Calculated properties

- WMn₃O₆ [R3̄]: r2SCAN+U+rVV10 density 6.22 g/cm³, energy above competing phases 22 meV/atom
- Mn₂BaP₂ [I4/mmm]: DFT (r2SCAN) density 4.82 g/cm³, energy above competing phases -225 meV/atom, cohesive energy 4.10 eV/atom